DFT results

At the r2SCAN level, a sheet of VS2 (+3% uniaxial strain in its plane, at right angles to a shortest lattice vector, other dimensions held) shows a lowest optical phonon at the zone centre (negative if imaginary) of 176.9 cm⁻¹.